First-principles data

compound & symmetry & case & method & remark & result \\
\hline
hexagonal Ti$_5$Ge$_3$ & P6$_3$/mcm, #193 & - & rev-vdW-DF2 & - & density of electronic states g(E) within roughly 0.4 eV on either side of the Fermi level 0.746 states/eV per atom \\
monoclinic HfTeSe$_4$ & P2/m, #10 & isolated sheet, thickness of 2 layers & vdW-DF2 & - & electron band mass 0.19 m₀ \\
orthorhombic Zn$_6$AuCu$_2$Ta$_3$ & Cmmm, #65 & - & r2SCAN meta-GGA & - & ρ 11.87 g cm⁻³; avg. NN distance r$_{NN}$ 2.628 Å; lattice constant a 3.991 Å; cell parameter along the b axis 12.00 Å; length of lattice vector c 7.356 Å; average distance from Cu to its 12 nearest neighbors 2.674 Å \\
monoclinic Pt$_2$STe$_3$ & C2/m, #12 & isolated sheet, thickness of 2 layers & r2SCAN-L & - & ionization potential (IP) 4.62 eV \\
hexagonal In$_3$ZrHf$_3$ & P6$_3$/m, #176 & - & HSE06 hybrid DFT & - & density of electronic states g(E) within roughly 0.4 eV on either side of the Fermi level 0.473 states/eV per atom \\
orthorhombic Cu$_5$Pt$_6$Sb & Immm, #71 & (001) surface plane, film thickness 17.8 Å & r2SCAN meta-GGA & - & electron work function 5.11 eV \\
Rb2CoSe2 & Ibam & neutral Co interstitial, 30-atom cell & DFT (PBEsol) & not the ground state & density of electronic states g(E) within roughly 0.4 eV on either side of the Fermi level 0.630 states/eV per atom; spin polarisation in the vicinity of the Fermi level -71.87 %; total spin moment m$_s$ of the cell 18.99 μB; maximum atom-resolved spin moment 2.162 μB \\
HfZr2TaN4 & P3m1 & neutral Zr vacancy (site 2 of 2), 32-atom cell & r2SCAN meta-GGA & - & avg. 1NN radial relaxation around the defect (+ outward, − inward) 0.084 Å; displacement d$_{max}$ of the most displaced host atom 0.085 Å \\